Computed values

monoclinic Y2NiPd7P4 (C2/m), far pair / PBEsol / DOS within ~0.4 eV of E_F 0.439 states/eV per atom / E_int of the pair (< 0 for attraction) -0.066 eV
trigonal GaAlAs2 (P3m1), neutral aluminum vacancy defect (site 2 of 3), 36-atom cell, from the pure elements / PBEsol / defect formation enthalpy ΔH_f 3.71 eV
PdNiGe (P-62m), (10-10) surface, 16.1 Å film / r2SCAN+rVV10 / E_vac − E_F 4.72 eV
rhombohedral Ge2SeTe (R3m) / LDA / CBM effective mass 0.32 m₀
orthorhombic Nb5Fe (Cmmm), (100) surface, 4.5 Å film / MACE-MPA-0 (machine-learned potential) / surface energy per unit area 1.93 J m-2
tetragonal Ra2GeO4 (I4/mmm), (001) surface, 20.0 Å film / PBEsol / surface energy per unit area 0.25 J m-2
orthorhombic VCr2Pt8 (Immm), (001) surface, 11.5 Å film / r2SCAN / surface energy per unit area 2.05 J m-2
hexagonal Sc3O (P6_322), (11-20) surface, 13.9 Å film / PBEsol / surface energy per unit area 1.61 J m-2
Ti8CdCu3 (C2/m) / r2SCAN / avg. distance from Cu to its 12 NNs 2.820 Å / avg. distance from Cd to its 12 NNs 2.858 Å
tetragonal MgTl2SiTe4 (I-42m) / PBEsol / lowest optical phonon frequency at Γ (imaginary shown as negative) 27.62 cm^-1
La3Cu (Imm2), (100) surface, 3.6 Å film / HISS / DOS within ~0.2 eV of E_F 0.845 states/eV per atom
MgLaIrGe2 (I-4m2), (100) surface, 8.3 Å film / rev-vdW-DF2 / E_vac − E_F 3.48 eV
PdNi4, (110) film, about 9 Å thick ({100} on the underlying cubic axes), with Pt for the outermost Pd / HISS (remark: doubtful: the run may have ended in a false, metastable or unconverged electronic or spin state) / net spin moment 0.76 μ_B/atom
orthorhombic Pb3ZnSTeSe2 (Amm2) / PBEsol / maximum phonon frequency at Γ (simulation cell) 221.9 cm^-1
BaLa2Co (R3m), (11-20) surface, 6.1 Å film / HSEsol / DOS within ~0.2 eV of E_F 0.895 states/eV per atom
hexagonal BaTaSe3 (P6_3/mmc), potassium-on-barium substitution, 1 in 6 / r2SCAN / DOS within ~0.4 eV of E_F 0.207 states/eV per atom